With MACE-MPA-0 (machine-learned potential), we obtain for tetragonal Ti5ZnGa2 (space group I4/mmm) (remark: without LO-TO splitting) a top optical phonon of 223 cm⁻¹.